Ru₂GaAl (Fm3̄m, no. 225)
functional: r²SCAN
ruthenium 4d occupation number per atom: 7.5
band center ε_4d − E_F of occupied Ru states: -2.10 eV
gallium 4s occupation number per atom: 0.9
band center ε_4s − E_F of occupied Ga states: -7.55 eV
gallium 4p occupation number per atom: 2.1
band center ε_4p − E_F of occupied Ga states: -3.91 eV

Li₂VCl₄ (Cmmm, no. 65)
functional: r²SCAN+U
separation of the two highest valence bands in the VBM spin channel: 0.00 eV

Tl₂CaCoF₆ (R3̄m, no. 166)
functional: r²SCAN+U
volume: 16 Å³/atom

Ca₂PdZn₃Ga₄ (P4̄m2, no. 115)
functional: r²SCAN
imaginary part of the dielectric constant due to interband transitions at 3 eV: 11
imaginary part of the dielectric constant due to interband transitions at 5 eV: 5.9

LaPaN₂Te (I4mm, no. 107)
functional: r²SCAN
inverse volume compressibility: 82.9 GPa

FeVMoO₇ (P1̄, no. 2)
functional: r²SCAN with spin–orbit coupling
magnetic anisotropy energy density: 0.060 MJ/m³
magnetic anisotropy energy (MAE): 0.054 meV per magnetic atom

Mg2Nb2O7 (P-1)
functional: r²SCAN
K/G: 2.00
longitudinal elastic wave velocity (v_l): 5.84 km/s
shear sound velocity: 3.20 km/s
mean sound velocity v_m: 3.57 km/s
Debye temperature: 456 K
κ_min: 1.3 W/(m K)

Gd₂W₄O₁₅ (P1̄, no. 2), 155Gd Mössbauer spectroscopy
functional: r²SCAN
mean isomer shift δ with respect to a source in SmPd₃: 0.59 mm/s

YPtSi (Pnma, no. 62)
functional: r²SCAN
imaginary part of the dielectric constant due to interband transitions at 0.5 eV: 35
imaginary part of the dielectric constant due to interband transitions at 0.75 eV: 24
imaginary part of the dielectric constant due to interband transitions at 1 eV: 17
imaginary part of the dielectric constant due to interband transitions at 1.25 eV: 17
imaginary part of the dielectric constant due to interband transitions at 1.5 eV: 19
imaginary part of the dielectric constant due to interband transitions at 2 eV: 14

Ti6FeSi2 (P-62m)
functional: r²SCAN
shear modulus μ: 86.5 GPa
elastic modulus: 217 GPa
Poisson ratio: 0.25
mass density: 4.86 g/cc
inverse volume compressibility: 145 GPa
universal anisotropy factor A_U: 0.21

K₃Na₂SnBi₃ (Ibca, no. 73)
functional: r²SCAN+rVV10
energy spacing of the two uppermost valence bands: 0.00 eV

La₃Ni₂P₂N₃ (I4/mmm, no. 139)
functional: r²SCAN
average interband contribution to Im(ε) in the 800–2500 nm range: 6.6

MgInCl₃ (Pnma, no. 62)
functional: HSE06
calculated E_g^dir: 2.69 eV
calculated band gap in the presence of spin-orbit coupling: 2.67 eV

Ba₃In₂O₅Cl₂ (I4/mmm, no. 139)
functional: r²SCAN
average Bader volume per Ba atom: 23.9 Å^3
average Bader volume per In atom: 12.0 Å^3
average Bader volume per O atom: 14.5 Å^3
average Bader volume per Cl atom: 29.6 Å^3

Tl₂MnTeO₆ (P3̄1c, no. 163)
functional: r²SCAN+U+rVV10 shifted to the HSE06 gap
RI (long-wavelength limit): 2.27
electronic contribution to the dielectric constant: 5.14
real part of the complex refractive index at 589 nm: 2.47
Δn (long-wavelength limit): 0.078
optical birefringence at 589 nm: 0.124
photon energy hν at the 1 per micron onset of direct absorption: 2.30 eV

Nb₄AuAl (Cmmm, no. 65)
functional: r²SCAN
bandwidth of hyperbolic dispersion: 0.00 eV
average interband contribution to Im(ε) in the 800–2500 nm range: 44

CaNiRhP₂ (I4/mmm, no. 139)
functional: r²SCAN
avg. Bader charge (Ca): 1.41 e
avg. Bader charge (Ni): -0.08 e
avg. Bader charge (Rh): -0.25 e
avg. Bader charge (P): -0.54 e

Ba₄CaPa₃O₁₂ (Im3̄m, no. 229)
functional: r²SCAN
volume: 17 Å³/atom

TiPdAl₂ (P4/mmm, no. 123)
functional: r²SCAN
enthalpy of formation: -0.7 eV atom⁻¹

Na₃LiU₂Se₆ (C2/m, no. 12)
functional: r²SCAN+rVV10
local magnetic moment on U: 2.03 μ_B

Zn₃Al₂Se₆ (R3, no. 146)
functional: r²SCAN
electron density-of-states effective mass: 0.18 m_0
effective density of states in the conduction band at room temperature: 1.9e+18 cm^-3
energy difference between the first and second conduction bands: 0.78 eV
effective mass of a hole (m*_h): 1.1 m_0
m_h* (DOS): 3.0 m_0
VB effective density of states at room temperature: 1.3e+20 cm^-3

La2YAl2 (Immm)
functional: r²SCAN
ratio of absorption cross-section to particle volume for a small sphere suspended in water at wavelengths of 400 to 700 nm: 18 μm²/μm³
ratio of absorption cross-section to particle volume for a small sphere suspended in water at wavelengths of 700 to 1350 nm: 5.1 μm²/μm³

FrNiVF₆ (Imma, no. 74)
functional: r²SCAN+U
V_zz(Fr): -3.26 ×10²¹ V/m²
quadrupole asymmetry parameter for francium: 0.79
V_zz(Ni): -3.81 ×10²¹ V/m²
quadrupole asymmetry parameter for nickel: 0.08
Ni quadrupolar coupling magnitude: 14.9 MHz
highest-frequency Ni NQR line: 7.47 MHz

Cs₂LiGaF₆ (P3̄m1, no. 164)
functional: r²SCAN
E_g (r2SCAN, no SOC): 7.47 eV

HfZrCo (Fddd, no. 70)
functional: r²SCAN
volume: 18 Å³/atom

NiV₂F₁₂ (P1̄, no. 2)
functional: r²SCAN+U+rVV10
K/G: 1.36
longitudinal elastic wave velocity (v_l): 3.86 km/s
shear sound velocity: 2.35 km/s
mean sound velocity v_m: 2.60 km/s
Debye temperature: 339 K
κ_min: 0.92 W/(m K)

CaAg3Sb2 (Immm), 121Sb Mössbauer spectrum
functional: r²SCAN
average isomer shift relative to InSb: 0.42 mm/s

Ti₃Ir₃Ge₂Si (P6̄2m, no. 189)
functional: r²SCAN
titanium 3d occupation number per atom: 2.9
band center ε_3d − E_F of occupied Ti states: -2.29 eV
iridium 5d occupation number per atom: 8.0
band center ε_5d − E_F of occupied Ir states: -3.80 eV
germanium 4s occupation number per atom: 1.3
band center ε_4s − E_F of occupied Ge states: -10.12 eV

AcSb₅O₁₂ (R3̄m, no. 166)
functional: r²SCAN
energy above hull (E_hull): 0.0 meV/atom
cohesive energy: 4.69 eV atom⁻¹
mass density: 6.47 g/cc
formation enthalpy with spin-orbit coupling: -1.881 eV atom⁻¹

CoHf₃S₆ (R3̄, no. 148)
functional: r²SCAN
μ_0M: 0.11 T
spin polarization at E_F: -13 %

Cu2TcI6 (R-3)
functional: r²SCAN+rVV10
largest local spin moment inside an integration sphere: 2.18 μ_B

Sr₂PtAgN (P4/mmm, no. 123)
functional: r²SCAN
dip position in the reflection spectrum: 580 nm
dip reflectance: 41 %